Computed values

r²SCAN gives tetragonal PbLiSb (P4_2/mmc) a −Re(ε)/Im(ε) at a wavelength of 300 nm of 2.40, a power reflection coefficient at 300 nm of 72 % and a luminous transmittance in daylight (10 nm film) of 21 %.